1. Ca₆CBi₂ (Fm-3m), temperature: 900, bands: hse06, carriers: holes, doping: 19: AMSET without the carriers' screening of phonons (r²SCAN's bands fitted to HSE06's, with spin-orbit coupling) μ_p at 900 K from AMSET 2 cm²/Vs, hole drift mobility along the second-best axis at T = 900 K from AMSET 2 cm²/Vs, relative contribution of polar optical phonons to hole scattering in the pure crystal at 900 K 90 %, polar optical phonon scattering rate of holes in the pure crystal at 900 K 396.4 per ps, hole mobility at p = 10¹⁹ cm⁻³ and 900 K (AMSET) 2 cm²/Vs, AMSET electrical conductivity at 900 K for a hole concentration of 10¹⁹ cm⁻³ 6 S/cm
2. Bi2Nb10O7 (I4/mmm), (001) surface: r²SCAN E_vac − E_F 3.55 eV
3. DyHf3Ir2 (Pmc21): r²SCAN D_calc 14.41 g/cm^3, E_hull (compound itself excluded from the hull) 18 meV/atom, total density of states (TDOS) at E_F 0.76 per eV per atom
4. hexagonal InGaO₃, temperature: 300: HSE06 lattice thermal cond. κ_latt ∥ c (T = 300 K, HSE06, Boltzmann eq.) 19.76 W/m·K
5. NaAgZn₄Sc₂O₈ (P6₃/mmc): HSE06 computed minimum direct band gap 2.81 eV
6. Cs₂HgCd₄SnSe₈ (C2/c), temperature: 300: Boltzmann equation in r²SCAN+rVV10 average κ_L at room temperature (BTE, r2SCAN) 0.26 W/m·K, minimum principal component of κ_ph(300 K) from the BTE at the r²SCAN level 0.22 W/m·K, κ_ph anisotropy ratio (max/min, 300 K, r2SCAN-BTE) 1.26, r2SCAN+vdW average phonon linewidth-to-frequency ratio at room temperature 7.5 %, coherence fraction κ_C/(κ_P + κ_C) at room temperature in vdW-corrected r2SCAN 63 %
7. Mg₂IrTcO₆ (R3), double counting: following, bands: r2scan, kelvin: 600: r²SCAN+DMFT at 600 K, paramagnetic, with an assumed rate for phonons dc resistivity ρ at T = 600 K (DMFT) 351 micro-ohm cm, S (DMFT, 600 K) 46 μV K⁻¹
8. β-SeO₂: HSE06+D3 computed minimum direct band gap 5.64 eV, D_calc 4.37 g/cm^3, E_hull (compound itself excluded from the hull) 7 meV/atom; vs experiment: SeO2 (selenolite, tetragonal, P42/mbc): density = 4.161 g/cm³ (299 K, X-ray diffraction)
9. PbRh₂TiO₆ (C2/m): HSE06 computed minimum direct band gap 3.03 eV
10. La₃Rh₂As₂O₄ (I4/mmm): r²SCAN compression modulus 76 GPa
11. IrPS (Pmn2₁), temperature: 300: Boltzmann equation in PET-MAD, on a structure that the potential relaxed and DFT didn't average lattice thermal conductivity at room temperature from the Boltzmann transport equation with a machine-learned potential 51.98 W/m·K, lattice contribution to the thermal conductivity at room temperature, maximum over all directions (Boltzmann transport, machine-learnt potential) 62.72 W/m·K, κ_L along the lowest-κ direction at room temperature (MLIP, BTE) 41.81 W/m·K, max/min LTC anisotropy at room temperature (MLIP-BTE) 1.50, Tr(κ_L)/3 of the isotope-pure crystal at room temperature from the phonon Boltzmann equation with an ML interatomic potential 52.86 W/m·K, average phonon broadening relative to mode frequency at room temperature from the BTE with a machine-learning force field 0.28 %
12. NaSrCa2Nb4O12 (Pm): r²SCAN, from the optical spectrum Drude plasma frequency 3.96 eV